{"formula": "Rh₅Ta₃", "sg": "Cmmm, #65", "xc": "r2SCAN", "CIELAB lightness": 79, "CIELAB a*": 1, "CIELAB yellow-blue coordinate b*": 0.00, "C*": 1}
{"formula": "beta-GeN₂Sr₂", "xc": "r2SCAN", "CIELAB lightness": 52, "CIELAB a*": 0.00, "CIELAB yellow-blue coordinate b*": -8, "C*": 8}
{"formula": "Ti4GeSbN2", "sg": "P-6m2", "xc": "r2SCAN", "CIELAB lightness": 79, "CIELAB a*": -3, "CIELAB yellow-blue coordinate b*": 3, "C*": 4}
{"formula": "Co₂Ti₃Zn₃", "sg": "P6̄2m, #189", "xc": "r2SCAN", "CIELAB lightness": 81, "CIELAB a*": -3, "CIELAB yellow-blue coordinate b*": 5, "C*": 6}
{"formula": "Ca2Ni4InAs3", "sg": "P-4m2", "xc": "r2SCAN", "CIELAB lightness": 74, "CIELAB a*": 3, "CIELAB yellow-blue coordinate b*": 18, "C*": 18}
{"formula": "Ni2SiP", "sg": "Pmmn", "xc": "r2SCAN", "CIELAB lightness": 77, "CIELAB a*": 1, "CIELAB yellow-blue coordinate b*": 3, "C*": 3}
{"formula": "Au₂BPd₃", "sg": "Immm, #71", "xc": "r2SCAN", "CIELAB lightness": 77, "CIELAB a*": 2, "CIELAB yellow-blue coordinate b*": 5, "C*": 6}
{"formula": "Ir₄MgSc₅", "sg": "P4/mmm, #123", "xc": "r2SCAN", "CIELAB lightness": 77, "CIELAB a*": 3, "CIELAB yellow-blue coordinate b*": 17, "C*": 18}
{"formula": "Ir₂RuY₅", "sg": "Pbam, #55", "xc": "r2SCAN", "CIELAB lightness": 77, "CIELAB a*": 0.00, "CIELAB yellow-blue coordinate b*": -2, "C*": 2}
{"formula": "As₄Ca₂CuPd₃", "sg": "P4̄m2, #115", "xc": "r2SCAN", "CIELAB lightness": 74, "CIELAB a*": 11, "CIELAB yellow-blue coordinate b*": 25, "C*": 27}
{"formula": "Pd₁₂Sn₃Te", "sg": "P4/mmm, #123", "xc": "r2SCAN", "CIELAB lightness": 85, "CIELAB a*": -1, "CIELAB yellow-blue coordinate b*": 2, "C*": 2}
{"formula": "ordered YMg₀.₅Zn₁.₅Pt₂", "sg": "P4̄m2, #115", "xc": "r2SCAN", "CIELAB lightness": 82, "CIELAB a*": -4, "CIELAB yellow-blue coordinate b*": 16, "C*": 16}
{"formula": "LaAu2Ge2", "sg": "I4/mmm", "xc": "r2SCAN", "CIELAB lightness": 78, "CIELAB a*": -1, "CIELAB yellow-blue coordinate b*": 1, "C*": 2}
{"formula": "Ca₄LaSr", "sg": "P4/mmm, #123", "xc": "r2SCAN", "CIELAB lightness": 86, "CIELAB a*": -3, "CIELAB yellow-blue coordinate b*": 8, "C*": 9}
{"formula": "La2YIn3", "sg": "P4/mmm", "xc": "r2SCAN", "CIELAB lightness": 82, "CIELAB a*": -2, "CIELAB yellow-blue coordinate b*": 0.00, "C*": 2}
{"formula": "Hf₃Sc", "sg": "Pmm2, #25", "xc": "r2SCAN", "CIELAB lightness": 79, "CIELAB a*": -6, "CIELAB yellow-blue coordinate b*": 1, "C*": 6}